At the DD-PBE0 on HSE06 geometries level, a germanium substitutional on zirconium next to a silicon substitutional on zirconium in m-zirconium dioxide (defect charge -1, electron spin 1/2, point symmetry ~C1) (remark: this charge is never the stable one) shows a total net spin on germanium atoms of 0.47 electrons, a total net spin on oxygen atoms of 0.49 electrons, a total net spin on silicon atoms of 0.00 electrons and a total net spin on zirconium atoms of 0.04 electrons.

At the HSE06 hybrid DFT level, Y on Ge's site next to a vacancy of O in alpha-quartz GeO2 [P3121] (charge 0, spin 1/2, about C1 symmetry) (remark: this charge is never the stable one) shows a total net spin on germanium atoms of 0.54 electrons, a total net spin on oxygen atoms of 0.46 electrons and a total net spin on yttrium atoms of 0.00 electrons.

According to HSE06 hybrid DFT, a germanium substitutional on phosphorus in zincblende indium(III) phosphide (defect charge 0, electron spin 1/2, point symmetry ~C1) (remark: sensitive to the k-mesh) has a total net spin on germanium atoms of 0.32 electrons, a total net spin on indium atoms of 0.18 electrons and a total net spin on phosphorus atoms of 0.50 electrons.

According to r2SCAN on HSE06 geometries, a substitutional niobium dopant in diamond-cubic germanium (experimental lattice constant, charge state -1, spin S = 1, near-Td point symmetry) (remark: a mean over unlike nuclei or directions) has a total net spin on germanium atoms of 0.46 electrons and a total net spin on niobium atoms of 1.54 electrons.

According to HSE06 hybrid DFT, a germanium substitutional on yttrium next to an interstitial hydrogen atom in cubic yttria (defect charge -1, S = 1/2, Y position (6 × O, d$_{avg}$ = 2.28 Å), ~C1 point symmetry) (remark: this charge is never the stable one) has a total net spin on germanium atoms of 0.45 electrons, a total net spin on hydrogen atoms of 0.14 electrons, a total net spin on oxygen atoms of 0.28 electrons and a total net spin on yttrium atoms of 0.12 electrons.

According to r2SCAN on HSE06 geometries, Mn on Si's site in zinc-blende SiGe [F-43m] (an ordered alloy, charge -1, spin 2, about Cs symmetry) (remark: may be spin-contaminated) has a total net spin on germanium atoms of -0.27 electrons, a total net spin on manganese atoms of 4.24 electrons and a total net spin on silicon atoms of 0.02 electrons.

According to HSE06 hybrid DFT, a germanium substitutional on lanthanum next to a silicon substitutional on lanthanum in A-lanthana (defect charge +1, electron spin 1/2, point symmetry ~C1) (remark: this charge is never the stable one) has a total net spin on germanium atoms of 0.50 electrons, a total net spin on lanthanum atoms of 0.03 electrons, a total net spin on oxygen atoms of 0.48 electrons and a total net spin on silicon atoms of 0.00 electrons.